Benchmark for Pu2O2Se (P-3m1)

Lattice constant c. In the lab it is 6.98 Å (La2O3 type). Calculations give 6.785 Å with GGA-PBEsol.

Lattice constant a. Measurements give 3.96 Å (La2O3 type). Calculations give 3.851 Å with GGA-PBEsol.